DFT results

Task: estimate the r²SCAN result for a (1 1 0)-oriented CoV surface in Pm3̄m, cubic (6.1-Å-thick slab) (remark: doubtful).
Answer: net magnetization 0.2 μB per atom

Task: estimate the r²SCAN+SOC result for a neutral Nb-on-Ir antisite in Ta2NbIr in P42/mmc (32-atom cell, from the pure elements) (remark: doubtful: it includes the strain energy of another functional's geometry).
Answer: ΔE_f 2.3 eV

Task: estimate the vdW-DF2 result for Co13Ni3 in Amm2.
Answer: density of states within about 0.4 eV of the Fermi energy 1.067 states/eV per atom, spin polarization P close to the Fermi level -52.91 % and maximum local spin moment 1.593 μ_B

Task: estimate the HSE06 result for PbCO₂Cl in C2/m, monoclinic.
Answer: calculated band gap E_g 4.5 eV